DFT results

At the DFT (PBE) level, ordered Ta0.5Nb0.5N in P3m1 shows a formation enthalpy of -0.75 eV atom⁻¹.
At the r²SCAN+rVV10 level, GaSbSe2Te in R3m (remark: doubtful: it includes the strain energy of another functional's geometry) shows a formation enthalpy of -0.26 eV atom⁻¹.